formula; symmetry; system; functional; remark; result
the gas-phase dissociative ionization e⁻ + HfCp2Cl2 → HfCp2Cl + Cl⁺ + 2 e⁻; -; -; r2SCAN-D4//ωB97X-D3(BJ); not checked against measurements; 0 K thermochemical limit for the reaction 17.63 eV
the gas-phase reaction SnH3F → SnH3 + F; -; -; ωB97M(2)//PBE0-D3(BJ); -; DH_298 (bond dissociation enthalpy) 490.8 kJ/mol
aqueous-phase [VCl5(H2O)]; -; octahedral, singlet; ωB97M-V/SMD//B3LYP-D4 with no outer waters; -; "smallest Wiberg bond order among the V–Cl bonds 0.91; largest WBI among the V–Cl bonds 1.16; Wiberg bond index (WBI) of the V–water bond 0.24"
gas-phase reaction CH3CH2CH2N(CH3)CH3 → CH3N(CH2)CH3 + C2H5; -; -; a collision-limit estimate on PBE0-D3(BJ) with Lindemann falloff; not checked against measurements; log10 of an upper bound on the rate constant in s⁻¹ at 300 °C, in 100 Pa of N2 -8.3
reaction AlH2(hfac)* → AlH(hfac)* + H* on Ru(0001); -; hfac: hexafluoroacetylacetonate; optB88-vdW//rev-vdW-DF2; this method puts whole depositions too far uphill; surface reaction energy ΔE, each adsorbate in its own cell -0.15 eV
polar Pca2₁ phase of HfO2 with 12.5 cat.% La and compensating vacancies on 3.12% of O sites; -; (001) film at 0% biaxial strain, one quasi-random Hf28La4O62 cell; DFT-PBEsol; not checked against measurements; "a-axis lattice constant 5.261 Å; b-axis lattice parameter 5.091 Å; unit-cell parameter c 5.140 Å"
bare C54-TiSi2(001); -; "tricarbonyl(trimethylenemethane)ruthenium adsorbed on a full inhibitor layer of butylphosphonic acid (bound by BuPO3H2 → PC4H10O3* + H*; 3.8 per nm²), 1.57 nm² cell"; r2SCAN+rVV10; the slab has a lower form; "shortest distance from the molecule's O to an inhibitor's H 2.40 Å; vertical distance of the precursor's Ru above the undisturbed layer's highest heavy atom -0.4 Å; net QTAIM (Bader) charge of the adsorbed species -0.01 e"
amorphous InGaZnO4 containing an H_i defect; -; 168-atom sample no. 5, Fermi level at the conduction band minimum, against ½H2; DFT-HSE06; "a learned potential made the glass; not checked against measurements"; "lowest defect formation energy over all sites, charge state +1 -0.98 eV; formation energy E_f at the most favorable site for charge -1, with the -1 state restricted to the hydride 0.54 eV"
silicon-I; -; arsenic-indium pair (AsSi–InSi), in its lowest form at each charge; DFT-HSE06; -; "minimum principal component of the elastic dipole tensor for q = 0 (positive = expansive) 7.9 eV; P_2 (q = 0), elastic dipole tensor eigenvalue with P_1 ≤ P_2 ≤ P_3 (positive for expansion) 8.5 eV; largest principal value of the elastic dipole tensor in charge state 0 (positive for lattice expansion) 8.5 eV"
gas-phase silylation TS for Ga(CH3)3 + Si2H6 → Ga(SiH3)(CH3)2 + SiH3CH3; -; singlet path; ωB97X-D3(BJ); -; "length of the forming Si–C bond 2.22 Å; forming-bond Si-C Mayer BO 0.58"
an isolated pair of neutral Rh and Re atoms; -; lowest electronic state found, spin-unrestricted; scalar-relativistic r2SCAN; -; "number of spin-up minus spin-down electrons with the atoms 1 Å apart 4; number of spin-up minus spin-down electrons with the atoms 1.1 Å apart 4; number of spin-up minus spin-down electrons with the atoms 1.2 Å apart 2; number of spin-up minus spin-down electrons with the atoms 1.3 Å apart 2; number of spin-up minus spin-down electrons with the atoms 1.4 Å apart 2; number of spin-up minus spin-down electrons with the atoms 1.5 Å apart 2"
step in which adsorbed CH2CH(O)CHC and adsorbed O react to give adsorbed CHCH(O)CHC and adsorbed OH on Ir(111); -; -; RPBE//rev-vdW-DF2; not checked against measurements; surface reaction energy ΔE, each adsorbate in its own cell 0.65 eV
BaTiO3 (perovskite); -; (111) film at -2% biaxial strain, space group R3m; DFT (LDA); not checked against measurements; "deformation energy vs. the unstressed lattice 56.3 meV per formula unit; mean biaxial stress (negative if compressive) -8.0 GPa"
4H-silicon carbide; -; magnesium substitutional on silicon (MgSi), on the 2a site with 4 C neighbours at a mean 1.88 Å; DD-RSH-CAM; a lower state may be missing; "(-/0) level relative to the valence band maximum 0.87 eV; (-/0) level's depth below the conduction band minimum 2.46 eV; (2-/-) level relative to the valence band maximum 1.37 eV; (2-/-) level's depth below the conduction band minimum 1.96 eV"
gas-phase reaction SnH2F2 → SnH2F + F; -; -; PBE0-D3(BJ); -; "reactant Sn-F distance to the leaving group 1.911 Å; Wiberg-Mayer bond order to the leaving group (total) 0.61; reciprocal of the compliance constant of the bond that breaks 384 N/m; Σq_Bader over the atoms of the leaving ligand, reactant state -0.73 e; non-ZPE-corrected dissociation energy to fragments in their unrelaxed geometries 496 kJ/mol"
gold; Fm-3m; Ta_Au at the (111) CTB; DFT-r2SCAN; -; "Bader charge of Ta at the site nearest the fault plane 1.72 e; d_NN(Ta), site closest to fault plane 2.87 Å; Q_Bader(Ta), far from the fault 1.72 e; distance between Ta and its closest neighboring atom, far from the fault 2.87 Å; relaxation volume Ω_rel in the bulk-like region distant from the fault 0.0 Å3"
Ni2W3N; P4132; r2SCAN structure; LAK + Boltzmann transport with a constant mean free path; not checked against measurements; "transverse orbital magnetoresistance ratio averaged over three axes for field times mean free path of 100 T nm 2.3 %; transverse orbital magnetoresistance ratio averaged over three axes for field times mean free path of 1000 T nm 68 %; orbital Δρ/ρ (B ∥ I, three-axis average, Bℓ = 100 T nm) 1.4 %; orbital Δρ/ρ (B ∥ I, three-axis average, Bℓ = 1000 T nm) 23 %"
SF4 adsorption complex on clean Co(0001); -; coverage 1.19 per nm², reacted: split into SF2 (on Co) and 2 × F (on Co), 2 S-F bonds opened; vdW-DF2; "the same calculation in r2SCAN+rVV10 missed its lab check; other products may be lower"; energy of reactive adsorption from the gas phase, negative for exothermic adsorption -3.27 eV
SiMe3(NEt2) adsorbed on amorphous SiO2 with 4.1 OH per nm²; -; coverage 0.69 per nm², intact; r2SCAN+rVV10; "one small patch, and a learned potential made the glass; the surface is metastable, as it has a lower form; at best metastable, as a reacted form is lower in r2SCAN+rVV10"; "Q_Bader(adsorbate), net 0.13 e; VL shift upon adsorption -0.64 eV"
decomposition of P2* to 2 P* on Al-terminated RuAl(100); -; -; harmonic transition-state theory on r2SCAN+rVV10//rev-vdW-DF2; the same calculation in rev-vdW-DF2 missed its lab check on barriers; "log10 of the forward rate coefficient in s⁻¹ at 200 °C 13.0; log10 of the forward rate coefficient in s⁻¹ at 300 °C 13.1; log10 of the forward rate coefficient in s⁻¹ at 400 °C 13.0; 300 °C reverse rate constant per site at unit coverages, log10(k/s⁻¹) 1.5"
a free-standing (111) film of 5 cation layers cut from cubic P-43m ZrO2; -; with 2 H2O taken up on each face per 45 Å² cell; r2SCAN+rVV10; "not checked against measurements; the film left that phase as it relaxed, and what it became depends on the search; sensitive to the arrangement of H"; abs. face-to-face vacuum-level offset 0.23 eV
C2H4 on the (211) surface of rhodium; -; -; rev-vdW-DF2; -; "adsorption zero-point energy difference, adsorbed minus free state 0.03 eV; adsorbate net charge from Bader charge analysis -0.10 e; ΔΦ upon adsorption (1 adsorbate per 1.07 nm²) -0.39 eV; highest harmonic vibrational frequency of the adsorbate 3093 cm-1"
amorphous In-Ga-Zn-O (In:Ga:Zn = 1:3:2); -; O atom (bonded to 1 In and 2 Ga at 1.84 to 2.14 Å) (the lower in coupling of 2 such), defect-free, quenched sample 5; LAK on r2SCAN geometries; "such values missed their lab check; a learned potential made the glass"; electric quadrupole coupling constant C_Q of the O-17 nucleus 5.60 MHz
HF on GaN(10-10) where each outermost Ga holds one NH2 and each outermost N holds one H; -; coverage 1.01 per nm², reacted: split into F (unbound) and H (on N), 1 F-H bond opened; RPBE-D3//r2SCAN+rVV10; "not checked against measurements; other products may be lower"; energy of reactive adsorption from the gas phase, negative for exothermic adsorption -1.04 eV
gas-phase reaction ReI6 → ReI5 + I; -; -; ωB97M-V//PBE0-D3(BJ); "the functionals disagree widely; spin-contaminated; a species has a lower, rearranged form"; "DH_298 (bond dissociation enthalpy) -4.5 kJ/mol; reaction Gibbs energy, Δ_rG, at T = 298 K and p = 1 bar -41 kJ/mol; reaction Gibbs energy, Δ_rG, at T = 500 K and p = 1 bar -69 kJ/mol; reaction Gibbs energy, Δ_rG, at T = 700 K and p = 1 bar -97 kJ/mol"
C; Fd-3m; vacancy of C, net spin 2 μB at charge 0 and 3 μB at charge -1, in a metastable form at charge 0; DFT-r2SCAN; -; "offset ΔQ of the potential energy curve minima for charge states 0 and -1 0.38 amu^½ Å; largest shift in atomic position between the relaxed 0 and -1 charge states 0.04 Å"
bare W(110); -; "reaction Hf(NO3)4 → HfN4O12* (with its ring open) at a full inhibitor layer of bis(dimethylamino)dimethylsilane (bound by SiMe2(NMe2)2 → SiC4H12N* + C2H6N*; 1.3 per nm²), 1.48 nm² cell"; optB88-vdW//r2SCAN+rVV10; not checked against measurements; apparent activation energy relative to the separated reactants -2.85 eV
rhodium aluminide; Pm-3m; isolated 2.95 nm thick (110) slab, 14 atomic layers; DFT-r2SCAN; -; density of states at the Fermi level 0.245 states/(eV atom)
rs-AlN with 18.8% Si and 6.25% charge-compensating vacancies on the cation sites; -; stress-free, one quasi-random Al36Si9N48 cell; r2SCAN+rVV10; this method missed its lab check; relative energy with respect to the wurtzite phase 343.0 meV per formula unit
aqueous oxidation of the Si-H bond of Si(OH)-H on an edge of a ten-atom cage cut from silicon and capped with H, as on a (100) face (a cluster model of silicon) by H2O2; -; 3 further explicit waters, etchant at 1 mol/L, multistep oxidation; r2SCAN-D4/SMD//B3LYP-D4; this method missed its lab check; "Gibbs free energy barrier at 25 °C (largest rise from the reactants or any preceding minimum) 67.3 kJ/mol; lg(k/s⁻¹) per bond from Eyring theory at 25 °C and c(etchant) = 1 mol/L 1.0"
step in which adsorbed CH2CH and adsorbed O react to give adsorbed CH2C and adsorbed OH on Mo(321); -; -; optB88-vdW//rev-vdW-DF2; the same calculation in rev-vdW-DF2 missed its lab check; energy barrier measured from the isolated adsorbed reactants 1.19 eV
amorphous HfO2 with 6.7 OH per nm²; -; "reaction O-H* + Hf(NMe2)4 → O-Hf(NMe2)3* + HNMe2 (Hf(NMe2)4 = tetrakis(dimethylamido)hafnium) at a full inhibitor layer of benzenethiol (bound by PhSH + OH* → C6H5S* + H2O; 4.2 per nm²), 1.19 nm² cell"; rev-vdW-DF2//r2SCAN+rVV10; "not checked against measurements; a surface atom is drawn up, over an unknown barrier; one patch of a glass that a learned potential made"; reaction energy to the adsorbed products, relative to the separated reactants 1.64 eV